First-principles data

4H-SiC, zinc in an interstitial position (Zn$_{i}$), 4H phase, 1 × 10^20 cm^-3 of defects with charge +2, ignoring scattering by free carriers, mean over crystal directions by HSE06 (partly with r²SCAN force constants) + T-matrix and Boltzmann transport (remark: the same calculation in r2SCAN missed its lab check on dopants that give free carriers; the defect's scattering is probably a little low) => lattice thermal conductivity at 300 K (with only the defect's force-constant change, as if it had no mass) 297 W/(m K)